{"compound": "BaCuSnGe2", "space_group": "I4mm", "method": "HSE06", "formation energy per atom [eV/atom]": -0.3}